Simulation summary

When Sc₃KS₅ in Pnma is calculated with r2SCAN, the G is 28 GPa and the modulus of elasticity in tension is 70 GPa.
When Bi₅La₃O₁₂ in I-43m is calculated with r2SCAN+U, the G is 35 GPa and the modulus of elasticity in tension is 87 GPa.
When CsNaSr6Nb16O32 in Pm is calculated with r2SCAN, the G is 67 GPa and the modulus of elasticity in tension is 173 GPa.
When CuCdOHCl₂ in P-3m1 is calculated with r2SCAN+rVV10, the G is 13 GPa and the modulus of elasticity in tension is 34 GPa.
We ran r2SCAN on Pb₃Rh₈Sc₆ in P-3m1 and found that its G is 54 GPa and its modulus of elasticity in tension is 141 GPa.
We ran r2SCAN+rVV10 on Mg₃BaLiK₂CsF₁₂ in Cmcm and found that its G is 36 GPa and its modulus of elasticity in tension is 92 GPa.
We ran r2SCAN on Ru₂Co₂Y₂CaSrSi₄ in P222₁ and found that its G is 37 GPa and its modulus of elasticity in tension is 85 GPa.
When CsKPtTe2Se in P-1 is calculated with r2SCAN+rVV10, the G is 7 GPa and the modulus of elasticity in tension is 18 GPa.
When SnGe2Si in I-42d is calculated with r2SCAN+rVV10, the G is 49 GPa and the modulus of elasticity in tension is 119 GPa.
We ran r2SCAN on Zn₅Mg₇O₁₂ in P4/mmm and found that its G is 108 GPa and its modulus of elasticity in tension is 269 GPa.
When aluminium antimonate in P2₁2₁2 is calculated with r2SCAN+rVV10, the G is 128 GPa and the modulus of elasticity in tension is 323 GPa.
When TaHf₄C₅ in R-3m is calculated with r2SCAN, the G is 209 GPa and the modulus of elasticity in tension is 497 GPa.
We ran r2SCAN on RbZr2O2N in P63/mmc and found that its G is 71 GPa and its modulus of elasticity in tension is 182 GPa.
When Li3Ca2Rh9As7 in P-6 is calculated with r2SCAN+rVV10, the G is 50 GPa and the modulus of elasticity in tension is 133 GPa.
We ran PBEsol on BiRuLi₇ in P3m1 and found that its G is 12 GPa and its modulus of elasticity in tension is 32 GPa.
When GaRhMg₂ in P6₃/mmc is calculated with r2SCAN+rVV10, the G is 37 GPa and the modulus of elasticity in tension is 99 GPa.